Task: estimate the r²SCAN result for Mg3PN in R-3c, No. 167.
Answer: formation energy per atom -0.89 eV/atom

Task: estimate the r²SCAN+U result for AlTiO3 in C2.
Answer: formation energy per atom -3.22 eV/atom

Task: estimate the r²SCAN+U result for actinium chromium oxide (AcCrO4) in P2_1/c, No. 14.
Answer: formation energy per atom -2.83 eV/atom

Task: estimate the r²SCAN result for intermetallic LiSnBi3 in R3m, No. 160.
Answer: formation energy per atom -0.09 eV/atom

Q: What does r²SCAN give for Y3Ta3OsIr4PtSb6 in P-62m, No. 189?
A: The formation energy per atom is -0.64 eV/atom.

Task: estimate the HSE06 result for Pb2OF2 in P4_2/nmc, No. 137.
Answer: formation energy per atom -1.87 eV/atom

Q: What does r²SCAN+rVV10 give for Bi2Br5Cl in Pm, No. 6?
A: The formation energy per atom is -0.79 eV/atom.

Task: estimate the r²SCAN+rVV10 result for RbNaNb2Se4 in P63/mmc.
Answer: formation energy per atom -1.18 eV/atom

Task: estimate the r²SCAN+rVV10 result for (SF3)(BF4) in I222, No. 23.
Answer: formation energy per atom -2.36 eV/atom
As measured, (SF3)(BF4) (phase not stated) has a formation enthalpy of -2025 kJ/mol (298 K).

Q: What does r²SCAN give for SrCaTa4Si8O28 in P1, No. 1?
A: The formation energy per atom is -3.10 eV/atom.

Q: What does r²SCAN give for intermetallic Mo2Ga3Al7 in P321, No. 150?
A: The formation energy per atom is -0.22 eV/atom.

Q: What does SCAN give for lithium chromium nitride (LiCrN2) in I-42d, No. 122?
A: The formation energy per atom is -0.61 eV/atom.

Task: estimate the r²SCAN result for Th4CN3 in Pm-3m.
Answer: formation energy per atom -1.41 eV/atom

Task: estimate the r²SCAN+U result for magnesium molybdenum oxide (MgMo2O7) in P2_1/c, No. 14.
Answer: formation energy per atom -2.19 eV/atom

Task: estimate the r²SCAN result for Sr4Al6WO16 in I-4.
Answer: formation energy per atom -3.23 eV/atom

Q: What does r²SCAN+U give for calcium nickel oxide (CaNi4O8) in P2_1/m, No. 11?
A: The formation energy per atom is -1.24 eV/atom.

Q: What does r²SCAN give for Ta3SiC in Cmcm, No. 63?
A: The formation energy per atom is -0.68 eV/atom.

Task: estimate the r²SCAN+rVV10 result for Ge2SiSe3 in P2_1/m, No. 11.
Answer: formation energy per atom -0.25 eV/atom

Q: What does r²SCAN give for hafnium zirconium ruthenium telluride (HfZrRu2Te2) in P-4m2, No. 115?
A: The formation energy per atom is -0.77 eV/atom.

Task: estimate the r²SCAN result for KMo3Se3 in P63/m.
Answer: formation energy per atom -0.84 eV/atom

Q: What does r²SCAN give for ZnGaAsS in Pmm2, No. 25?
A: The formation energy per atom is -0.61 eV/atom.

Q: What does r²SCAN give for eta-Hf3N2?
A: The formation energy per atom is -1.61 eV/atom.

Task: estimate the r²SCAN result for Co2Si-type Sr2Ge.
Answer: formation energy per atom -0.65 eV/atom

Task: estimate the r²SCAN+rVV10 result for neodymium bismuth oxide (Nd2BiO2) in I4/mmm, No. 139.
Answer: formation energy per atom -2.88 eV/atom